Zn substituting for Hf near the a-HfO2/a-InGa3Zn2O8 interface (6-coordinated site (all O) in amorphous HfO2, 1.3 Å away from interface 2) was studied in HSE06 (remark: one site in one model), where its total spin magnetization in charge state -1 equals 1 μ_B, its minimum bond length at the Zn atom (Zn–O bond), charge state -1 equals 1.990 angstrom, its IAO charge on the zinc atom (q = -1) equals 1.53 e and its maximum Hirshfeld spin moment on a single atom (O), charge state -1 equals 0.70 μ_B.

Within rev-vdW-DF2, W(CO)6 adsorbed on W(110), with half a layer of O in threefold hollows (2×1) (coverage 0.88 per nm², reacted: split into WC5O5 (on W) and CO (on W), 1 W-C bond opened) (remark: not checked against measurements; other products may be lower) is found to have a reactive adsorption energy from the gas (negative if exothermic) of -0.96 eV.

Within TASK, near-interfacial Ga_i defect in an a-HfO2/a-In3GaZn2O8 stack (7.0 Å into the amorphous In3GaZn2O8 from interface 2, bonded to 4 O at charge +3) (remark: one site in one model; shallow levels aren't counted) is found to have a lowest-formation-energy charge state across the whole amorphous In3GaZn2O8 band gap of 3 e.

SiCl4* on Si-terminated tetragonal MoSi2(112) with Br* preadsorbed at 6.5 nm⁻² (surface cell area 1.24 nm²) was studied in RPBE//rev-vdW-DF2 (remark: the same calculation in rev-vdW-DF2 missed its lab check on clean surfaces; the surface itself rearranges; the layer has a lower arrangement that the search missed), where its ΔE_ads (negative for stable adsorption) equals 0.18 eV and its ΔE_ads relative to the clean surface (positive = weaker adsorption) equals -0.04 eV.

The Mo_Al defect in AlN (charge +1, spin 1, about C3v symmetry, nucleus: Al with 4 N at 1.89 to 1.91 Å, 3.22 Å from the atom with the most spin, mean of 3 alike) was studied in PBEsol on HSE06 geometries, where its aluminum-27 nuclear quadrupole coupling eQV_zz/h equals 2.02 MHz and its spin density integrated over the atom's Voronoi cell equals 0.013 electrons.

Within LAK with a full core hole on r²SCAN geometries, an O atom (of a hydroxyl; neighbours In at 2.10 Å (which has 5 O), In at 2.17 Å (5 O), In at 2.27 Å (6 O); H at 0.997 Å; 1.0 Å from the defect) at interstitial H (charge +1; as a hydroxyl; nearest metals In at 2.4 Å, In at 2.5 Å, Ga at 2.6 Å, In at 2.8 Å and In at 3.0 Å) in non-crystalline In–Ga–Zn oxide with [In]:[Ga]:[Zn] = 2:1:1 (broadening of 1 eV, energy axis shifted so the ZnO peak matches experiment) (remark: not checked against measurements; a learned potential made the glass) is found to have a σ_peak (O K-edge absorption, 1st of 2 peaks) of 1.17 Mb and a σ_peak (O K-edge, 2nd of 2 peaks) of 1.08 Mb.

the reaction Al(N(CH3)2)(iPr-amd)* → Al(N(CH3)2)* + iPr-amd* on Al-terminated NiAl(100) (iPr-amd: N,N'-diisopropylacetamidinate) was studied in harmonic transition-state theory on RPBE//rev-vdW-DF2, where its lg(k_fwd/s⁻¹) at 200 °C equals 9.1, its lg(k_fwd/s⁻¹) at 300 °C equals 9.8, its lg(k_fwd/s⁻¹) at 400 °C equals 10.3 and its log₁₀(k_−1/s⁻¹), reverse step, per site with θ = 1 for each reacting adsorbate, T = 300 °C equals 1.9.

Within PBE0-D3(BJ)//ωB97X-D3(BJ), the gas-phase abstraction Rh(EtCp)(CO)2 + NH2 → Rh(cyclo[C(CHCH3)CHCHCHCH])(CO)2 + NH3 (remark: the same calculation in ωB97M-V missed its lab check on transition metals' reaction enthalpies) is found to have a ΔHr(T = 298 K) of -84.6 kJ/mol.

The Si_As-Ga_As complex in GaAs (charge 0, spin 1/2, about C1 symmetry, nucleus: Ga with 3 As at 2.43 to 2.47 Å and 1 Ga at 2.52 Å, 2.52 Å from the atom with the most spin) was studied in DD-PBE0 on HSE06 geometries (remark: sensitive to the k-mesh), where its spin density integrated over the atom's Voronoi cell equals 0.131 electrons.

The v_Zn-Be_Zn complex in zinc-blende ZnS (lowest-energy structure on the migration pathway) was studied in PBEsol (remark: not checked against measurements), where its lowest principal elastic dipole moment at charge -2 and EF = Ev (positive sign: defect expands the lattice) equals -11.2 eV, its second-largest principal value of the elastic dipole tensor Pij at q = -2 with the Fermi level at the valence band edge (positive sign for expansion) equals -10.8 eV and its largest eigenvalue of the defect force-dipole tensor at charge -2, with the Fermi level at the valence band edge (positive when the defect expands the lattice) equals -9.9 eV.

Within LAK on r²SCAN geometries, an In atom (bonded to 6 O at 2.13 to 2.25 Å) (the lower in coupling of 2 such) in amorphous In-Ga oxide (In:Ga = 2:1) (defect-free, quenched sample 4) (remark: such values missed their lab check, which had only other elements; a learned potential made the glass) is found to have an indium-115 quadrupolar coupling C_Q of -69 MHz.

Within harmonic transition-state theory on optB88-vdW//rev-vdW-DF2, the reaction Cu(P(CH3)3)(acac)* + O* → Cu(P(CH3)3)* + CH3C(O)2CHC(CH3)O* on Cu(111) (acac: acetylacetonate) (remark: the same calculation in rev-vdW-DF2 missed its lab check on barriers; the saddle is only one stage's, and another may be higher; DFT didn't follow the whole path) is found to have a log10 of the forward rate constant in s⁻¹ at 200 °C, per site at unit coverages of 2.0, a log10 of the forward rate constant in s⁻¹ at 300 °C, per site at unit coverages of 3.5, a log10 of the forward rate constant in s⁻¹ at 400 °C, per site at unit coverages of 4.6 and a log₁₀(k_−1/s⁻¹), reverse step, per site with θ = 1 for each reacting adsorbate, T = 300 °C of 11.2.

Within binary-encounter-Bethe (BEB) theory on Hartree-Fock orbitals with an ωB97M-V threshold, gaseous FeI(CO) (name: carbonyliodoiron) (remark: not checked against measurements) is found to have a σ_ion (total, electron impact, 10 eV) of 0.252 Å² and a σ_ion (total, electron impact, 12 eV) of 1.23 Å².

Within HSE06, the Mo_Al defect in tetragonal Al2SbAs (P-4m2) (chemically ordered alloy) is found to have a highest stable charge q of 1 e and a lowest stable charge state of 0.00 e.

Within r²SCAN+rVV10, an O atom (in a molecule with no bond to the surface; bonded to H and C; accepting an H bond from N, donating an H bond to N) of intact adsorbed BuOH on (0001) surface of β-Si3N4 with NH2 and NH coverages of 6.0 and 6.0 nm⁻² (surface coverage 0.67 nm⁻²) is found to have a bonded O–H distance of 0.99 angstrom, a bonded O–C distance of 1.42 angstrom, a d(H···A) of the H-bond accepted from N of 2.15 angstrom, a H-bond distance between its own H and the accepting N atom of 1.83 angstrom and a perpendicular height above the outermost heavy atom of the adsorbate-free substrate of 2.0 angstrom.

Within HSE06 ΔSCF on r²SCAN+rVV10 geometries, a C atom (bonded to 3 H and N; C-N 1.49 Å; one of 2 alike) of intact adsorbed Hf(NMe2)4 on Si0.5Ge0.5(100)-(2×1) slab whose dimer atoms each carry one Cl (surface coverage 0.82 nm⁻²) (remark: not checked against measurements; one random arrangement of the alloy; at best metastable, as a reacted form is lower) is found to have a core-level shift of C 1s, referenced to C bonded to 3 H and N in isolated Hf(NMe2)4, mean of 8 such atoms of 0.18 eV.